Calculations on a Cl atom (bonded to Hf; Cl-Hf 2.37 Å; one of 2 alike) of intact adsorbed HfCl4 on bare silicon (111) in the adatom and rest-atom (2×2) reconstruction (surface coverage 0.65 nm⁻²) with PBEsol ΔSCF on r2SCAN+rVV10 geometries (remark: its lab check passed, but had no case like this; the real surface's full reconstruction is left out; partly dissociated, with a bond stretched by over 18%; at best metastable, as a reacted form is lower) yield a BE(Cl 2p3/2) relative to E_vac of the surface prior to adsorption (single-line experimental calibration) of 203.52 eV. With HSE06 on r2SCAN geometries, we obtain for an In atom (neighbours O at 2.11, 2.12, 2.13, 2.14 and 2.21 Å; nearest metal In at 3.09 Å; 5.58 Å from the defect) at an O vacancy holding one H (charge 0; as H on metal; the missing O was bonded to 1 Ga and 2 Zn; nearest metals Zn at 1.6 Å, Zn at 2.0 Å, Ga at 2.3 Å, In at 3.1 Å and Ga at 3.4 Å) in amorphous In-Ga-Zn oxide (In:Ga:Zn = 5:1:3) (remark: a learned potential made the glass; it may ionize in a larger cell; this form is never the stable one in HSE06) a l = 0 component of the spin population in the atom's PAW augmentation sphere of 0.014 electrons, a p-projected spin density integrated over the atomic PAW sphere of 0.015 electrons and a d-orbital spin population in the atom's PAW sphere of 0.010 electrons. With rev-vdW-DF2, we obtain for CH3 coadsorbed with acac on Mo(110) (acac preadsorbed at 2.3 nm⁻²) (1.75 nm² cell, acac: acetylacetonate) (remark: the layer has a lower arrangement that the search missed) an adsorbate net charge from Bader charge analysis of -0.53 e, a ΔΦ (after minus before adsorption) of -0.13 eV and a largest harmonic frequency of the adsorbed species of 2803 cm⁻¹. With DFT-r2SCAN, we obtain for a vacancy–F defect pair (V_Ga–F_O) in monoclinic Ga2O3 (Ga site: 4-fold O coordination, mean distance 1.84 Å, O site: 3-fold Ga coordination, mean distance 1.91 Å, net moment 3 μB (q = +1) and 2 μB (q = 0), metastable geometry for q = 0) (remark: the spin is unsure) a ΔQ in the one-dimensional configuration coordinate diagram (+1/0) of 2.21 amu^½ Å and a maximum atomic displacement between charge states +1 and 0 of 0.13 Å. With DFT-r2SCAN, we obtain for an O atom (bonded to 2 Ga and 1 Zn at 1.84 to 2.00 Å) in amorphous In-Ga-Zn oxide (In:Ga:Zn = 1:4:1) (defect-free, quenched sample 8) (remark: such values missed their lab check; a learned potential made the glass) a C_Q(¹⁷O) of 5.27 MHz and an asymmetry ηQ of the quadrupole coupling tensor of 0.54. With RPBE on r2SCAN geometries, we obtain for Ge migration by the interstitial mechanism in TiB2 [P6/mmm] (remark: not checked against measurements) a migration energy in the (001) plane of 3.47 eV, an Em (3D), upper bound of 3.71 eV, an energy of the true interstitial relative to the lowest-energy configuration, in which it occupies a host site of 2.75 eV and an interstitial migration energy Em along a path that never takes a substitutional site of 0.72 eV. With a mean-field microkinetic model on RPBE//rev-vdW-DF2 (worse than guessing on published processes), we obtain for the Cu(P(CH3)3)(acac) + H2O thermal ALD process for Cu on Cu(111) (doses: 10 Pa for 2 s then 100 Pa for 10 s, with 5 s purges, acac: acetylacetonate) (remark: this model missed its lab check; the model has no sink for the precursor's carbon, so any that stays limits growth; saturation is unsure, as dense layers rebuild the surface; no growth of Cu; that may be false, as this functional puts deposition too far uphill) a net Cu GPC at 100 °C of 0.00 atoms/nm², a net Cu GPC at 200 °C of 0.00 atoms/nm², a net Cu GPC at 300 °C of 0.00 atoms/nm² and a net Cu GPC at 400 °C of 0.00 atoms/nm². Calculations on Sn diffusion along the coincidence interface between Cu (111) and the Al-terminated (0001) face of α-Al2O3 (13:4 coincidence cell, rotation angle 13.9°, Al2O3 strained by -4.2% and -4.2%) with DFT-PBEsol (remark: the same calculation in r2SCAN missed its lab check; an idealized interface; metastable, as the host can rebuild around the defect; the cell's two interfaces act on each other across the thin layer) yield an E(Sn interstitial or interstitialcy) − E(most stable Sn state there) of 0.92 eV. Calculations on the transition state of the gas-phase ligand exchange PtH(MeCp)(CH3)2 + BH3 → PtH2(MeCp)(CH3) + BH2CH3 (on the singlet surface) with ωB97X-D3(BJ) yield an abs(ν_imag) of 254 cm⁻¹, a Pt–B bond length (additional bond between the reactants) of 2.59 Å, a Mayer bond index of the additional Pt–B bond joining the two reactants of 0.14 and a net Hirshfeld charge on the first reactant moiety of 0.17 e. Calculations on the recoil ejection of SO from the surface of monolayer of MoS2, then modified (S replaced by 2 O: 2.9 per nm²) (surface-normal impulse toward the vacuum on all of SO, linked to the slab by 2 S–O bonds, its S located 0.87 Å below the uppermost atom, 1.40 nm² cell at 0 K) with HSE06 on r2SCAN geometries (remark: not checked against measurements) yield a frozen-geometry removal energy E_rem of neutral SO of 4.20 eV. With DFT-r2SCAN, we obtain for interstitial Nb in Ti2AlN [P63/mmc] (remark: not checked against measurements; it pushes an atom of Al off its site) a heat of solution of Nb from bulk niobium of 3.15 eV. With transition-state theory with Eckart tunneling on ωB97M-V//ωB97X-D3(BJ), we obtain for the insertion Sn(CH3)4(g) + SiCl2(g) → Sn(SiCl2CH3)(CH3)3(g) (remark: this method missed its lab check on rates; may be far slower at low pressure) a decadic logarithm of the fraction of reactive collisions in the infinite-pressure limit at 100 °C of -13.1, a decadic logarithm of the fraction of reactive collisions in the infinite-pressure limit at 200 °C of -11.5, a decadic logarithm of the fraction of reactive collisions in the infinite-pressure limit at 300 °C of -10.4 and a decadic logarithm of the fraction of reactive collisions in the infinite-pressure limit at 400 °C of -9.6. Calculations on a Sb-vacancy complex (V_Ge–Sb_Ge) in Ge (at the measured lattice, charge -1, spin 1, about C3v symmetry, nucleus: Ge with 4 Ge at 2.45 to 2.48 Å, 4.26 Å from the atom with the most spin, mean of 6 alike) with PBEsol on HSE06 geometries (remark: the ground state is unsure; probably depends on the cell's size; the isotropic part lacks core polarization) yield an isotropic component of the germanium-73 hyperfine tensor of -2.37 MHz and a ⁷³Ge dipolar hyperfine constant T (A∥ = a_iso + 2T) of -0.89 MHz. With r2SCAN+rVV10, we obtain for a single Cl adatom on the Ir(110) surface (remark: this method missed its lab check on barriers; the program warned about an electronic state; the slab's magnetism may be an artefact) an activation energy for adatom hopping along the easiest direction of 0.303 eV. Calculations on the reaction Cu* + Cl* + Htfac(g) → Cu(tfac)* + HCl(g) (tfac = trifluoroacetylacetonate) at a top Cu atom (originally bonded to 3 Cl) on CuCl(110) (1.60 nm² cell) with rev-vdW-DF2//r2SCAN+rVV10 (remark: not checked against measurements; the whole slab distorted, so it may not be the real surface) yield an energy of reaction for ligand uptake of 0.71 eV. Calculations on the reaction Ga(HCOO)* + Cl* + HCOOH(g) → Ga(HCOO)2* + HCl(g) at a top Ga atom (originally bonded to 3 N and 2 Cl) on GaN(0001) with 0.75 ML Cl (relative to top-layer Ga) (cell area 1.05 nm²) with ωB97M-V//r2SCAN+rVV10 (remark: not checked against measurements; a state may be metastable; the polar slab has an unscreened field) yield an energy of reaction for ligand uptake of 3.30 eV. With rev-vdW-DF2 with HSE06 band edges, we obtain for Mo on Bi's site in rhombohedral Bi2Se3 [R-3m] (with the pure elements as reservoirs) (remark: not checked against measurements) a defect formation energy E^f for a mid-gap Fermi level of 1.00 eV and a thermodynamically stable charge state at EF = E_VBM + Eg/2 of 1 e. Calculations on a C–Al defect pair (C_i–Al_C) in C [Fd-3m, no. 227] (charge 0, spin 1/2, about C1 symmetry, nucleus: C with 3 C at 1.33 to 1.44 Å, part of the defect and with the most spin) with DFT-HSE06 yield a principal ¹³C hyperfine coupling constant of smallest magnitude of 8.99 MHz, a middle principal component of the carbon-13 HFC tensor (ordered by magnitude) of 10.7 MHz, a principal ¹³C hyperfine coupling constant of largest magnitude of 251 MHz and a core-polarization contribution to the ¹³C isotropic hyperfine coupling constant of -95.9 MHz. Calculations on the etch step *ZnCl + HCl(g) → *ZnCl-Cl + H (on 1 S) (HCl splitting its H-Cl bond; once the site has reacted with 1 HCl) on bare zinc-blende ZnS(110) (1.22 nm² cell) with r2SCAN+rVV10 (remark: not checked against measurements; a barrierless path may exist; a higher saddle may lie on the way; the saddle covers only a later part of the step; the saddle covers only part of the step) yield an Ea,rev of 0.04 eV. Calculations on the etch step (*CH2)2(*O)SiF + HF(g) + NH3(g) → (*CH2)2SiF2 + *OH + NH3(g) (HF breaking the Si-O back bond, with NH3 as the proton's relay; CH2 in place of two of the site's O neighbours) on OH-terminated SiO2(101) (α-cristobalite, single silanols, 4.9 OH nm⁻²) (in-plane cell area of 1.63 nm²) with transition-state theory on HSE06-D3(BJ)//r2SCAN+rVV10 with a CCSD(T) cluster correction (remark: r2SCAN+rVV10 missed its lab check on barriers) yield a log base 10 of the per-second reaction rate constant of the adsorbed species at 25 °C of -18.3, a log base 10 of the per-second reaction rate constant of the adsorbed species at 250 °C of -6.0 and a log base 10 of the per-second reaction rate constant of the adsorbed species at 600 °C of 0.5. Calculations on the transition state of the gas-phase reaction Hf(N(CH3)2)3Cp + cyclo[CH2SiH2CH2SiH2] → Hf(CH2SiH2CH2SiH2(cyclo[CHCHCHCHCH]))(N(CH3)2)3 (singlet path; second reactant: a molecular model of a carbosilane ring of two Si; surface modeled: a low-k organosilicate) with ωB97X-D3(BJ) (remark: another of the model's groups binds in the highest saddle, which may lie too low) yield a breaking Hf–C bond length of 2.56 Å, a Hf–C Mayer BO (bond being broken) of 0.70, a breaking Si–C bond length of 2.00 Å, a Si–C Mayer BO (bond being broken) of 0.80, an interatomic distance R(Hf-C) of the incipient bond of 2.63 Å and a Mayer bond index for the forming Hf-C bond of 0.30. Calculations on interstitial Ni in zinc-blende InP [F-43m] (charge +1, 1 unpaired electron, no free-carrier scattering) with HSE06 (partly with r2SCAN force constants) + T-matrix and Boltzmann transport (remark: the same calculation in r2SCAN missed its lab check on dopants that give free carriers; the defect's scattering is probably a little low; leaves out scattering by the defect's spin or reorientation; from a small supercell, whose images affect the defect strongly) yield a critical defect concentration for a 10% drop in κL at 300 K of 1.9e+18 cm^-3 and a critical defect concentration for a 50% drop in κL at 300 K of 3.9e+19 cm^-3. With DFT-r2SCAN, we obtain for H interstitial near the GeO2–Ge(001) interface (2.5 Å into the Ge from interface 2, bonded to 1 O at charge +1, bonded to 1 Ge at charge -1, Fermi level at the VBM of Ge, against H2 molecules) (remark: one site in one model; includes a wider rearrangement of the stack; not converged with the cell's size; its depth differs with its charge; not checked against measurements) a formation energy, charge state +1 of 1.16 eV. With PW6B95-D3(BJ)//ωB97X-D3(BJ), we obtain for an intermediate of the gas-phase addition Mo((CH3)3CN)2Cl2 + BH3 → MoH(BH2NC(CH3)3)((CH3)3CN)Cl2 (singlet spin state, old bonds retained alongside the new) (remark: not checked against measurements) an enthalpy at 298 K with respect to the infinitely separated reactants of -132.3 kJ mol⁻¹. Calculations on an In atom (bonded to 5 O at 2.01 to 2.33 Å) in amorphous 10:1:1 indium-gallium-zinc oxide (melt-quench model no. 6, without defects) with HSE06 on r2SCAN geometries (remark: such values missed their lab check, which had only other elements; a learned potential made the glass) yield a quadrupole coupling constant C_Q of ¹¹⁵In of -466 MHz. With r2SCAN on HSE06 geometries, we obtain for an interstitial vanadium atom in zinc-blende Si0.5Ge0.5 [F-43m, no. 216] (an ordered alloy, charge +1, spin 2, about Td symmetry, nucleus: V with 4 Si at 2.51 Å and 6 Ge at 2.80 to 2.82 Å, part of the defect and with the most spin) (remark: not checked against measurements; the ground state is unsure; a mean over unlike nuclei or directions) an eQV_zz/h (⁵¹V) of 0.00 MHz. Calculations on Si–Ge bond cleavage in Si(OH)F2-GeH3 (a cluster model of SiGe) by F⁻ in aqueous solution (with 3 extra explicit water molecules and 1 M etchant, via an associative route) with ωB97M-V/C-PCM//B3LYP-D4 (remark: this method missed its lab check; in ωB97M-V/SMD it lies below a neighboring minimum, so is no barrier from that side) yield a Gibbs energy of activation Δ‡G for TS1 measured from the isolated reactants (formation of the Si-F bond, 25 °C) of 12.8 kJ mol⁻¹, a free energy of the H-transfer transition state TS3 relative to the isolated reactants at 25 °C of 11.8 kJ mol⁻¹ and a fourth transition-state free energy with respect to infinitely separated reactants (hydrogen transfer, 25 °C) of 21.0 kJ mol⁻¹. Calculations on the gas-phase addition WOF4 + SiCl(CH3)3 → W(Si(CH3)3(O))ClF4 with transition-state theory with Eckart tunneling on r2SCAN-D4//ωB97X-D3(BJ) (remark: not checked against measurements; may be far slower at low pressure) yield a log10 k at 100 °C (high-pressure limit, k in cm³ molecule⁻¹ s⁻¹) of -26.1, a log10 k at 200 °C (high-pressure limit, k in cm³ molecule⁻¹ s⁻¹) of -23.8, a log10 k at 300 °C (high-pressure limit, k in cm³ molecule⁻¹ s⁻¹) of -22.3 and a log10 k at 400 °C (high-pressure limit, k in cm³ molecule⁻¹ s⁻¹) of -21.2. Calculations on N on O's site next to Y on Zr's site in monoclinic ZrO2 [P21/c] (charge +3, spin 1/2, on the O site with 3 Zr at a mean 2.09 Å, about C1 symmetry, nucleus: Zr with 6 O at 2.07 to 2.20 Å and 1 N at 2.42 Å, 2.42 Å from the atom with the most spin) with DFT-HSE06 yield a ⁹¹Zr quadrupole coupling constant CQ of -48.6 MHz, an asymmetry of the EFG tensor of 0.24, a Voronoi spin population of the atom of -0.004 electrons, a local s-channel spin population (PAW-sphere projection) of -0.001 electrons, a p-projected spin magnetization within the atom's PAW sphere of -0.001 electrons and a d-orbital spin population in the atom's PAW sphere of -0.003 electrons. With HSE06 on r2SCAN geometries, we obtain for an O atom (neighbours Ga at 1.84 Å (which has 4 O), Zn at 1.96 Å (4 O), Zn at 2.02 Å (4 O), Ga at 2.12 Å (4 O); 2.95 Å from the defect) at an O vacancy holding one H (charge +1; as H on metal; the missing O was bonded to 2 Ga and 1 Zn; nearest metals Zn at 1.9 Å, Ga at 2.0 Å, Ga at 2.4 Å, Zn at 3.2 Å and Ga at 3.3 Å) in gallium zinc oxide (amorphous, 1 Ga per 2 Zn) (remark: such values missed their lab check; a learned potential made the glass) a C_Q(¹⁷O) of -1.86 MHz and an asymmetry ηQ of the quadrupole coupling tensor of 0.68. Calculations on CO dissociation to C* + O* on Co/Si-terminated CoSi(100) at 3.4 CO nm⁻² precoverage (A = 1.17 nm²) with harmonic transition-state theory on RPBE//rev-vdW-DF2 yield a log10 k_fwd (s⁻¹) at 200 °C of -19.1, a log10 k_fwd (s⁻¹) at 300 °C of -13.7, a log10 k_fwd (s⁻¹) at 400 °C of -9.9 and a log10 of the reactive sticking probability at 300 °C, assuming no blocking by the layer of -15.0. Calculations on TiO2:Ga,Mo (rutile, 2 Ga_Ti + 1 Mo_Ti in 16 f.u.) (most stable of the configurations tested, unstressed, monoclinic Cm, axes as in ideal rutile with a ≤ b) with r2SCAN+rVV10 (remark: not checked against measurements; functionals disagree on whether it's polar; undoped rutile TiO2 comes out much too soft; includes local shifts around the defects) yield a polar displacement parallel to a averaged over titanium sites of 0.008 Å, an avg. Ti polar shift ∥ b of 0.008 Å and a mean polar off-centring of titanium along the c axis of 0.015 Å.